* Mn-doped polar orthorhombic HfO₂ (Pca2₁) with Mn on 9.38% of cation sites and charge-compensating vacancies on 4.69% of O sites, stress-free, one quasi-random Hf29Mn3O61 cell, lowest unconstrained path found for polarization reversal in 32 formula units: HSE06 on r2SCAN+rVV10 geometries (remark: the polar phase is strongly distorted) calculated E_gap (at the transition state) 3.56 eV
* 5-layer stack of BN in Ab Ba Cb Ba Ab stacking, sites lettered from the bottom, anions in capitals: rev-vdW-DF2 with spin-orbit coupling (remark: not checked against measurements) calculated E_gap 4.18 eV
* lanthanum and tantalum co-doped HfO₂, monoclinic P21/c polymorph, 6.25% and 6.25% of cation sites respectively, clamped to the polar phase's (001) plane at -2% biaxial strain, in its own lowest orientation, one quasi-random Hf28La2Ta2O64 cell: HSE06 on r2SCAN+rVV10 geometries (remark: not checked against measurements) calculated E_gap (counting any defect levels) 5.21 eV
* Ca-substituted perovskite SrTiO₃ (4 Ca on Sr sites per 8 formula units), one quasi-random cell, (001) film clamped to the lattice of SrRuO3, space group Pm: DD-PBE0 on r2SCAN+rVV10 geometries (remark: not checked against measurements; for one orientation of the dopants) calculated E_gap 3.70 eV
* cation-deficient wurtzite Zn₀.₆₇Mg₀.₃₃O with 6.25% of cation sites vacant to compensate Ga on 12.5% of cation sites, stress-free, one quasi-random Zn23Mg16Ga6O48 cell, lowest unconstrained path found for polarization reversal in 48 formula units: HSE06 on r2SCAN+rVV10 geometries calculated E_gap (at the transition state) 3.13 eV
* polar o-HfO₂ with 6.25% of the cations replaced by Si, (111) film at -2% biaxial strain, one quasi-random Hf30Si2O64 cell, uniform polarization reversal with the polar and spacer layers swapping roles: HSE06 on r2SCAN+rVV10 geometries (remark: another path to the same state is lower) calculated E_gap (at the transition state) 6.59 eV
* wurtzite GaN with Zn on 2.08% of the cation sites and O on 2.08% of the anion sites, stress-free, one quasi-random Ga47ZnN47O cell: HSE06 on r2SCAN+rVV10 geometries (remark: this method missed its lab check) calculated E_gap (counting any defect levels) 3.18 eV
* polar o-ZrO₂ with 6.25% of the cations replaced by Ti, (111) film at +3% biaxial strain, one quasi-random Zr30Ti2O64 cell: HSE06 on r2SCAN+rVV10 geometries (remark: not checked against measurements; the polar phase is strongly distorted) calculated E_gap (counting any defect levels) 4.76 eV
* m-HfO₂ (space group P21/c) with uncompensated oxygen vacancies at 1.56% of oxygen sites, clamped to the polar phase's (001) plane at +2% biaxial strain, in its own lowest orientation, Hf32O63 cell: PBEsol (remark: not checked against measurements) calculated E_gap (counting any defect levels) 1.58 eV
* HfO₂:(In,Nb) in the polar Pca2₁ phase, on 3.12% and 3.12% of cation sites respectively, stress-free, one quasi-random Hf30InNbO64 cell: HSE06 on r2SCAN+rVV10 geometries (remark: not checked against measurements) calculated E_gap (counting any defect levels) 4.64 eV
* α-PbO₂-structured TiO₂ with 4 Al_Ti and 4 Sb_Ti substitutions in 8 formula units, lowest arrangement found, stress-free, space group P2/c: HSE06 on r2SCAN+rVV10 geometries (remark: not checked against measurements; the α-PbO2-type cell's phonons weren't tested) calculated E_gap 4.20 eV
* germanium-doped ZrO₂, antipolar orthorhombic phase (Pbca), dopant concentration 6.25% of cation sites, clamped to the polar phase's (001) plane at +2% biaxial strain, in its own lowest orientation, one quasi-random Zr30Ge2O64 cell: r2SCAN+rVV10 (remark: not checked against measurements) calculated E_gap (counting any defect levels) 3.62 eV
* α-PbO₂-structured TiO₂ with 1 Ca_Ti and 2 Ta_Ti substitutions in 8 formula units, lowest arrangement found, stress-free, space group C2: HSE06 on r2SCAN+rVV10 geometries (remark: not checked against measurements; functionals give different forms of the α-PbO2-type cell; the α-PbO2-type cell's phonons weren't tested) calculated E_gap 4.42 eV
* Pca2₁ Hf₀.₅Zr₀.₅O₂, (011) film at +2% biaxial strain, one quasi-random Hf16Zr16O64 cell: PBEsol (remark: not checked against measurements) calculated E_gap 3.99 eV
* vacancy-compensated Ga-doped ZrO₂ in the antipolar Pbca structure, 6.25% Ga on cation sites, 1.56% V_O on O sites, stress-free, one quasi-random Zr30Ga2O63 cell: LDA (remark: not checked against measurements) calculated E_gap (counting any defect levels) 3.56 eV
* tetragonal polymorph of HfO₂ (P42/nmc) with silicon replacing 3.12% of the host cations, stress-free, one quasi-random Hf31SiO64 cell: HSE06 on r2SCAN+rVV10 geometries (remark: not checked against measurements) calculated E_gap (counting any defect levels) 6.31 eV
* tetragonal (P42/nmc) Hf₀.₅Zr₀.₅O₂ co-doped with La on 12.5% and Ge on 6.25% of the cation sites, with compensating vacancies on 3.12% of the O sites, stress-free, one quasi-random Hf13Zr13La4Ge2O62 cell: r2SCAN+rVV10 (remark: not checked against measurements; the tetragonal cell is distorted, and is tetragonal only on average) calculated E_gap (counting any defect levels) 4.28 eV
* monoclinic (P21/c) HfO₂ with V on 3.12% of cation sites and N on 1.56% of anion sites, stress-free, one quasi-random Hf31VO63N cell: PBEsol (remark: not checked against measurements) calculated E_gap (counting any defect levels) 2.23 eV
* Ruddlesden-Popper phase Sr₅Ti₄O₁₃, (001) film at +1% biaxial strain, space group Cmc21: HSE06 on r2SCAN+rVV10 geometries (remark: not checked against measurements; its symmetry isn't settled) calculated E_gap 3.38 eV
* Sr and Ti co-doped wurtzite GaN (12.5% and 12.5% of cation sites, respectively), stress-free, one quasi-random Ga36Sr6Ti6N48 cell: r2SCAN+rVV10 (remark: the same calculation in HSE06 missed its lab check) calculated E_gap (counting any defect levels) 1.39 eV
* indium and tantalum co-doped Hf₀.₅Zr₀.₅O₂, monoclinic P21/c polymorph, 12.5% and 12.5% of cation sites respectively, stress-free, one quasi-random Hf12Zr12In4Ta4O64 cell: HSE06 on r2SCAN+rVV10 geometries (remark: not checked against measurements) calculated E_gap (counting any defect levels) 4.97 eV
* rock-salt Al₀.₇₅Sc₀.₂₅N doped with 8.33 at.% In (cation basis), stress-free, one quasi-random Al32Sc12In4N48 cell: HSE06 on r2SCAN+rVV10 geometries (remark: this method missed its lab check) calculated E_gap (counting any defect levels) 3.14 eV
* oxygen-deficient ferroelectric o-phase Hf₀.₅Zr₀.₅O₂ (Pca2_1), uncompensated, O-site vacancy fraction 3.12%, (111) film at +2% biaxial strain, one quasi-random Hf16Zr16O62 cell: HSE06 on r2SCAN+rVV10 geometries (remark: not checked against measurements) calculated E_gap (counting any defect levels) 2.26 eV
* zinc blende Al0.83Sc0.17N with La on 2.08% of the cation sites, stress-free, one quasi-random Al39Sc8LaN48 cell: r2SCAN (remark: the same calculation in HSE06 missed its lab check) calculated E_gap (counting any defect levels) 3.05 eV
* silicon-doped Hf₀.₅Zr₀.₅O₂, monoclinic P21/c polymorph, 6.25% cation-site doping, clamped to the polar phase's (001) plane at +2% biaxial strain, in its own lowest orientation, one quasi-random Hf15Zr15Si2O64 cell: PBEsol (remark: not checked against measurements) calculated E_gap (counting any defect levels) 3.85 eV
* t-HfO₂:Sc (P42/nmc) with 6.25% Sc on the cation sublattice and 1.56% charge-compensating V_O on the O sublattice, clamped to the polar phase's (111) plane at +3% biaxial strain, in its own lowest orientation, one quasi-random Hf30Sc2O63 cell: HSE06 on r2SCAN+rVV10 geometries (remark: not checked against measurements; the tetragonal cell is distorted, and is tetragonal only on average) calculated E_gap (counting any defect levels) 5.60 eV
* monoclinic (P21/c) Hf₀.₅Zr₀.₅O₂ with La on 6.25% of cation sites and F on 3.12% of anion sites, stress-free, one quasi-random Hf15Zr15La2O62F2 cell: HSE06 on r2SCAN+rVV10 geometries (remark: not checked against measurements) calculated E_gap (counting any defect levels) 5.49 eV
* wurtzite-type AlN with lutetium substituted on 33.3% of the cation sites, (0001) film at +1% biaxial strain, one quasi-random Al32Lu16N48 cell, lowest unconstrained path found for polarization reversal in 48 formula units: HSE06 on r2SCAN+rVV10 geometries calculated E_gap (at the transition state) 3.89 eV
* w-AlN with Zn at 18.8% of the metal sites and charge-balancing vacancies at 6.25% of the N sites, stress-free, one quasi-random Al39Zn9N45 cell: HSE06 (remark: this method missed its lab check) calculated E_gap (counting any defect levels) 2.23 eV
* B3 (zinc blende) GaN containing 6.25 at.% substitutional Mg (cation-site basis) and 2.08% compensating V_N (N-site basis), stress-free, one quasi-random Ga45Mg3N47 cell: PBEsol (remark: the same calculation in HSE06 missed its lab check) calculated E_gap (counting any defect levels) 0.72 eV
* wurtzite-type GaN with boron substituted on 8.33% of the cation sites, stress-free, one quasi-random Ga44B4N48 cell: PBEsol (remark: the same calculation in HSE06 missed its lab check) calculated E_gap (counting any defect levels) 2.10 eV
* ZB AlN containing 41.7% yttrium (cation basis), stress-free, one quasi-random Al28Y20N48 cell: PBEsol (remark: the same calculation in HSE06 missed its lab check) calculated E_gap (counting any defect levels) 2.12 eV